Computed values

| compound | symmetry | system | method | V/N [Å³ per atom] |
|---|---|---|---|---|
| Cu2C | Fm-3m, #225 | - | PBEsol+SOC | 9.9 |
| Co3PtSi8 | Pm-3m, #221 | - | r2SCAN meta-GGA | 13.3 |
| Li2BaTiO4 | I-42m, #121 | uniaxial strain ∥ [001]: +0.75% | DFT-LDA | 12.6 |
| AuCu4 | I4/m, #87 | - | DFT (PBEsol) | 12.5 |